When K_Mo in 2H-molybdenum(IV) selenide is calculated with DD-RSH-CAM, the transition level above valence band (0/-1) is 0.33 eV, the transition level below conduction band (0/-1) is 1.05 eV, the transition level above valence band (-1/-2) is 0.75 eV and the transition level below conduction band (-1/-2) is 0.63 eV. We ran r²SCAN+rVV10 on cation-codoped polar orthorhombic Hf0.5Zr0.5O2 containing Ca (6.25% of cation sites) and Ta (12.5% of cation sites) (σ = 0, single SQS configuration, Hf13Zr13Ta4Ca2O64) and found that its volume per cation site is 33.51 Å³ and its mean polar displacement of the anions from their fluorite sites is 0.282 Å. When Ga vacancy near the interface of coherently strained Al0.5Ga0.5N on GaN(0001) (GaN (0001) Ga-face against Al0.5Ga0.5N, interface 1, 3.6 Å into GaN, site bonded to 4 N) is calculated with TASK (remark: one site in one model; one charge is only metastable; the defect moves or rebonds away from this site; includes a wider rearrangement of the stack; the same calculation in HSE06 missed its lab check), the transition level above valence band of GaN (+4/+3) is -0.40 eV. We ran r²SCAN on C-site N at the 90° Si-core Shockley partial in carborundum (F-43m, cubic) (Burgers vector 1/6⟨112⟩, line along ⟨110⟩, glide plane (111), core structure: glide set, with the double-period reconstruction, one defect per 12.3 Å of line) and found that its distance from N to its nearest atom (in the bulk, charge +1) is 1.91 Å and its Löwdin charge of N (in the bulk, charge +1) is -0.86 e. We ran HSE06-D3(BJ)//r²SCAN+rVV10 on the etch step (*Ge)(*GeH)2Ge• + SF4(g) → (*Ge)(*GeH)2GeF + SF3(g) (the dangling bond taking F from SF4) on hydrogen-terminated germanium (110) with one Ge-H bond per top-layer atom (cell area 1.36 nm²) (remark: this method missed its lab check on barriers; its electronic state is in doubt; semilocal DFT tends to lower or remove radicals' barriers) and found that its reverse barrier (from the adsorbed products) is 1.27 eV. When the ligand transfer F* + SiCl4 → Cl* + SiFCl3, which hands Cl to a top Zr atom (originally bonded to 5 F and 3 O; already with 1 Cl in place of as many F) on F-terminated m-ZrO2(-111) (18.0 F nm⁻²) (1.33 nm² supercell) is calculated with ωB97M-V//r²SCAN+rVV10 (remark: r2SCAN+rVV10 missed its lab check on barriers; a higher saddle may lie on the way; the starting surface has a lower form; the surface is metastable, as it has a lower form), the activation barrier (from the adsorbed state) is 1.13 eV, the transition-state energy (relative to the separated reactants) is 0.63 eV and the reverse barrier (from the adsorbed products) is 0.52 eV. When gaseous RuO2H (name: hydridodioxoruthenium) is calculated with binary-encounter-Bethe (BEB) theory on G0W0 levels//ωB97X-D3(BJ) (remark: not checked against measurements), the peak total electron-impact ionization cross section is 8.38 Å² and the electron energy at the peak of the ionization cross section is 90 eV. We ran HISS on substitutional C on an O site near the amorphous Al2O3/amorphous InGaZnO4 interface (at a depth of 2.8 Å in amorphous InGaZnO4 from interface 1) (remark: one site in one model; shallow levels aren't counted; includes a wider rearrangement of the stack) and found that its stable charge across the gap of amorphous InGaZnO4 is 6 e. When an ordered monolayer of the carboxylic acid C7H6O2 (R-COOH → RCOO* + H*, R = phenyl, H* on a surface anion) on clean rutile SnO2 (110) surface is calculated with r²SCAN+rVV10 on rev-vdW-DF2 geometries (remark: this kind of calculation missed its lab check; sensitive to the slab's thickness), the packing density with the lowest energy per molecule (out of 2.33, 3.11 and 4.66) is 2.33 molecules/nm². When the removal of one surface atom as TiI(g) on I/TiN(100) with 1.4 I atoms nm⁻² adsorbed on the originally clean surface (0.71 nm² supercell) is calculated with rev-vdW-DF2//r²SCAN+rVV10 (remark: not checked against measurements; an upper bound), the removal energy (at the easiest site found, with any ligands taken from the surface) is 8.37 eV. When the reaction Cu(hfac)(cod)* → Cu(cyclo[CCH2CH2CHCHCH2CH2CH])(hfac)* + H* on Al-terminated θ-CuAl2(001) (cod: 1,5-cyclooctadiene, hfac: hexafluoroacetylacetonate) is calculated with harmonic transition-state theory on r²SCAN+rVV10//rev-vdW-DF2 (remark: the same calculation in rev-vdW-DF2 missed its lab check on barriers; a bond is so stretched that an adsorbate may be little more than its pieces; a lower path, on which other bonds change too, may exist; it probably has a faster way to split), the log10 of the forward rate constant in s⁻¹ (200 °C) is -1.1, the log10 of the forward rate constant in s⁻¹ (300 °C) is 1.3 and the log10 of the forward rate constant in s⁻¹ (400 °C) is 3.0. When a short-circuited capacitor of tetragonal P42/nmc Hf0.5Zr0.5O2(100) with Ta-terminated TaN(111) electrodes (8 cation planes thick, ordered alloy, clamped to the polar phase's lattice, pseudocubic indices, fourfold axis in the plane along the polar phase's long axis, rock-salt TaN strained to fit the film, abrupt single-domain model) is calculated with LDA on r²SCAN+rVV10 geometries (remark: not checked against measurements; some inner layers became distorted; an electrode reconstructed; an electrode reconstructed in the reference capacitor), the energy relative to the same capacitor with a polar film is 12 meV per formula unit.